Computed values

a collision-limit estimate on ωB97M(2)//PBE0-D3(BJ) predicts that the gas-phase reaction Mo(Me-amd)3 → Mo(Me-amd)2 + Me-amd (Me-amd: N,N'-dimethylacetamidinato) (remark: not checked against measurements) has a log10 of the upper limit to the high-pressure-limit rate constant (s⁻¹) at 200 °C of -19.3, a log10 of the upper limit to the high-pressure-limit rate constant (s⁻¹) at 300 °C of -12.3 and a log10 of the upper limit to the high-pressure-limit rate constant (s⁻¹) at 400 °C of -7.5.

PBEsol ΔSCF on r2SCAN geometries gives a La–Y defect pair (La_Hf–Y_Hf) in HZO in Pc (polar orthorhombic phase, Hf and Zr in alternate (001) planes, charge 0, atom: Y with 8 O at 2.10 to 2.60 Å, part of the defect) (remark: such values missed their lab check, which had only other elements) a ΔEB(Y 3d) relative to Y_Hf (q = -1) of 0.20 eV.

ωB97M-V/C-PCM//B3LYP-D4 predicts that Ti–O bond cleavage by HCl in the titanium silicate cluster model TiF3-OSi(OH)3 in aqueous solution (route starting with metal binding of the new group, in 1 M pre-associated etchant with 3 extra explicit solvent waters) (remark: this method missed its lab check; rough, as its top isn't a saddle; the metal has fewer neighbors than in many solids, so may react far more easily than its film; the metal may hold too few waters; ωB97M-V's barriers on metals are below measured ones; forms with a further bridge, which can be much lower, were left out) has a Gibbs free energy barrier at 25 °C (largest rise from the reactants or any preceding minimum) of 48.7 kJ mol⁻¹ and a base-10 logarithm of the per-bond Eyring rate in s⁻¹ at 25 °C and a pre-associated etchant concentration of 1 mol L⁻¹ of 4.3.

optB88-vdW//rev-vdW-DF2 predicts that SiHF3* dissociation to SiF3* + H* at the (111) surface of platinum (remark: the same calculation in rev-vdW-DF2 missed its lab check; the path may rise further; it probably has a faster way to split; only an estimate, as no saddle converged) has an activation energy from the adsorbed reactant of 0.36 eV and a saddle-point energy with respect to the gaseous reactant of 0.06 eV.

r2SCAN+rVV10 gives the band of the antisymmetric C-H stretch of CH3 bonded to N (2 modes per cell) at the reacting site after the step O-HfCl3* + Me2NNH2 → O-HfCl2(NHNMe2)* + HCl (earlier: HfCl4 binds at O-H and loses Cl as HCl) on α-cristobalite SiO2(101) with 4.9 single silanols per nm² (1.6 nm² cell) (remark: such values missed their lab check in r2SCAN+rVV10; the product may have lower forms) a harmonic vibrational frequency (intensity-weighted average) of 3152 cm⁻¹, an anharmonic wavenumber estimated from a Morse potential of 3026 cm⁻¹ and a harmonic frequency with H replaced by D of 2338 cm⁻¹.

DD-PBE0 on HSE06 geometries gives a N–Si defect pair (N_Ge–Si_Ge) in alpha-germanium (at the measured lattice, charge 0, spin 1/2, about Cs symmetry, nucleus: Si with 1 N at 1.80 Å and 3 Ge at 2.42 to 2.50 Å, part of the defect, 3.8 Å from the atom with the most spin) (remark: the isotropic part lacks core polarization) an isotropic part of the ²⁹Si hyperfine tensor of -0.76 MHz and a ²⁹Si dipolar hyperfine coupling T (A∥ = a_iso + 2T) of -1.01 MHz.

HSE06 predicts that a Ca–N defect pair (Ca_Hf–N_O) in monoclinic hafnia in P21/c (defect charge +1, spin quantum number 1, O lattice site coordinated to 3 Hf, ⟨d⟩ = 2.08 Å, point symmetry approx. C1) has a net spin magnetization summed over all Ca sites of 0.02 electrons, a net spin magnetization summed over all Hf sites of 0.04 electrons, a net spin magnetization summed over all N sites of 1.33 electrons and a net spin magnetization summed over all O sites of 0.61 electrons.

harmonic transition-state theory on optB88-vdW//rev-vdW-DF2 predicts that the surface reaction H2O(ads) + O(ads) → 2 OH(ads) on Si/Ti-terminated Ti5Si3(0001) (remark: the same calculation in rev-vdW-DF2 missed its lab check on barriers; the program warned about an electronic state; an adsorbed atom has sunk below the surface; the barrier may be too low, as DFT didn't follow the whole path) has a log10(kf/s⁻¹) at 200 °C, per site at unit coverages of 3.0, a log10(kf/s⁻¹) at 300 °C, per site at unit coverages of 4.5 and a log10(kf/s⁻¹) at 400 °C, per site at unit coverages of 5.6.

ωB97M-V with measured sublimation enthalpies and rev-vdW-DF2's formation energy of the solid predicts that the reaction Cu(hfac)(cod)(g) + 1/2 [AlCl3]2(g) + 10 H2(g) → CuAl(s) + cod(g) + CH3CCH(g) + C2H4(g) + 3 HCl(g) + 2 H2O(g) + 6 HF(g) (cod: 1,5-cyclooctadiene, hfac: hexafluoroacetylacetonate) (remark: this method missed its lab check) has a 298 K reaction enthalpy of 0.84 eV.

LC-ωPBE-D3(BJ)/SMD//B3LYP-D4 gives H3PO4-assisted hydrolysis of the Ge–Ge bond in the germanium cluster model Ge(GeH3)2(OH)-GeH3 in aqueous solution (extra explicit H2O: 3, etchant: 1 mol/L, pathway: direct, no adduct) (remark: this method missed its lab check; the change with temperature is unreliable; ωB97M-V's barriers for Ge and SiGe are far above those from measured etch rates) a lg(k/s⁻¹) per bond from Eyring theory at 80 °C and c(etchant) = 1 mol/L of -11.7 and a lg(k/s⁻¹) per bond from Eyring theory at 160 °C and c(etchant) = 1 mol/L of -9.0.

r²SCAN gives the F-H complex (off-center substitutional F at the Mo site, interstitial H) in molybdenum in Im-3m (108-site supercell, F–H distance 2.66 Å, 2 shared host neighbors, F coordinated by 5 Mo and H by 4 Mo) an excess relaxation volume of the pair over the two separated defects combined of 0.1 Å3, a maximum host-atom displacement of 0.16 angstrom, a q_Bader(F) of -0.80 e, a nearest F–Mo separation of 2.18 angstrom, a F off-site displacement of 1.07 angstrom and a q_Bader(H) of -0.52 e.

ωB97M-V/SMD//B3LYP-D4 gives the first transition state in the aqueous cleavage of the Si-Ge bond of Si(OH)2-Ge on an edge of a ten-atom cage cut from silicon and capped with H, as on a (100) face, with Si elsewhere (a cluster model of SiGe) by water (3 further explicit waters, in pure water, associative path; at this point: Si-O forms) a Si–Ge(leaving group) Wiberg bond index of 0.81, an IAO partial charge of the central Si of 1.20 e, a charge of the departing Ge atom in the intrinsic atomic orbital basis of -0.23 e and a WBI of the forming Si–O bond of 0.20.

HSE06-D3//r2SCAN+rVV10 gives CoCp(CO)2 adsorbed on fluorinated bixbyite In2O3(111), with 3.4 bridging F per nm² (coverage 0.56 × 10¹⁴ cm⁻², molecular state) (remark: not checked against measurements) an adsorption energy, defined as E(adsorbate/surface) − E(surface) − E(free adsorbate) of -1.08 eV.

harmonic transition-state theory on r2SCAN+rVV10//rev-vdW-DF2 gives the reaction Ni(cyclo[CCHCHCHCH])(NO)* → Ni(NO)* + cyclo[CCHCHCHCH]* on Ni-terminated δ-Ni2Si(100) (axes b < a < c) (remark: the same calculation in rev-vdW-DF2 missed its lab check on barriers; an adsorbate's ring lies on the surface, and has nearly left its metal) a decadic logarithm of the forward rate coefficient in s⁻¹ at 200 °C of 7.1, a decadic logarithm of the forward rate coefficient in s⁻¹ at 300 °C of 8.1 and a decadic logarithm of the forward rate coefficient in s⁻¹ at 400 °C of 8.8.

RPBE predicts that GB diffusion of B in the Σ5 (210)[001] symmetric tilt GB of fcc Cu (remark: the same calculation in r2SCAN missed its lab check) has a ΔE_sub of B relative to the most stable B state there of 0.24 eV and an interstitial B energy relative to the most stable B site there of 0.00 eV.

r²SCAN gives a Zn atom (bonded to 4 O; 3.65 Å from the defect) at an O vacancy holding one H (charge +1; as H on metal; the missing O was bonded to 2 Ga and 1 Zn; nearest metals Ga at 1.9 Å, Ga at 1.9 Å, Zn at 2.3 Å, Zn at 3.6 Å and Zn at 3.7 Å) in amorphous indium gallium zinc oxide with an atomic ratio of In:Ga:Zn = 1:4:1 (remark: not checked against measurements; a learned potential made the glass; without the cell's charged background, about 0.2 eV higher per unit of positive charge; with the core hole its sign may differ) an initial-state contribution to the Zn 1s binding energy shift from the average over Zn atoms in the defect-free film of 0.34 eV and an initial-state contribution to the Zn 1s binding energy shift, referenced to the same atom with no defect present of 0.11 eV.